Computed values

At the DFT (r2SCAN) level, orthorhombic Mo3Ta2Ti (space group Cmm2, no. 35) shows a formation enthalpy of -0.02 eV atom⁻¹.
According to DFT-PBEsol, triclinic GaHg2CuTe3S (space group P1, no. 1) has a formation enthalpy of -0.23 eV atom⁻¹.
According to DFT (LDA), monoclinic SnCu2STeSe (space group P21, no. 4) (remark: doubtful: it includes the strain energy of another functional's geometry) has a formation enthalpy of -0.15 eV atom⁻¹.
According to DFT (r2SCAN), orthorhombic Al4Cu2RuIr (space group Cmm2, no. 35) has a formation enthalpy of -0.64 eV atom⁻¹.
According to BEEF-vdW, tetragonal CdLiPS4 (space group I-4, no. 82) has a formation enthalpy of -0.70 eV atom⁻¹.
At the hybrid DFT (HSE06) level, monoclinic BiHg2Ba4AsSb2 (space group Pm, no. 6) shows a formation enthalpy of -0.92 eV atom⁻¹.
At the DFT (LDA) level, cubic MnSTe (space group F-43m, no. 216) (remark: doubtful: it includes the strain energy of another functional's geometry) shows a formation enthalpy of -0.60 eV atom⁻¹.
At the MACE-MPA-0 (machine-learned potential) level, Cr3Si-type AuV3 shows a formation enthalpy of -0.04 eV atom⁻¹.
At the rev-vdW-DF2 level, monoclinic Pt2TaS3Te3 (space group Cm, no. 8) (remark: doubtful: it includes the strain energy of another functional's geometry) shows a formation enthalpy of -0.47 eV atom⁻¹.
According to hybrid DFT (HSE06), LaCuAgGe2 (space group I-4m2) (remark: doubtful: it includes the strain energy of another functional's geometry) has a formation enthalpy of -0.55 eV atom⁻¹.
According to DFT (r2SCAN), LaYP2 (space group P4/mmm) has a formation enthalpy of -1.81 eV atom⁻¹.
According to DFT (LDA), monoclinic Li2SrGeS2Se2 (space group C2, no. 5) (remark: doubtful: it includes the strain energy of another functional's geometry) has a formation enthalpy of -1.25 eV atom⁻¹.
At the hybrid DFT (HSE06) level, orthorhombic In3Cr2NbHf6 (space group Cmmm, no. 65) shows a formation enthalpy of 0.03 eV atom⁻¹.
According to MACE-MPA-0 (machine-learned potential), tetragonal NiMoHf2 (space group P4/mmm, no. 123) has a formation enthalpy of -0.29 eV atom⁻¹.
According to MS0, tetragonal Mg2K3F7 (space group I4/mmm, no. 139) has a formation enthalpy of -3.28 eV atom⁻¹.
At the PET-OMAD-S (machine-learned potential) level, hexagonal Zn3STe2 (space group P63mc, no. 186) shows a formation enthalpy of -0.48 eV atom⁻¹.